thermal ALD of NbSi2 on Si-terminated NbSi2(10-12) from NbCp(CO)4, then SiH3N(CH3)2, doses: 10 Pa for 2 s then 100 Pa for 10 s, with 5 s purges by a mean-field microkinetic model on r²SCAN+rVV10//rev-vdW-DF2 (worse than guessing on published processes) (remark: this model missed its lab check; the model has no sink for the precursor's carbon, so any that stays limits growth; saturation is unsure, as dense layers rebuild the surface; no growth of NbSi2, with solid NbC favoured; that may be false, as this functional puts deposition too far uphill) -> net Nb atom uptake per ALD cycle at 100 °C 0.00 atoms/nm², net Si atom uptake per ALD cycle at 100 °C 0.00 atoms/nm²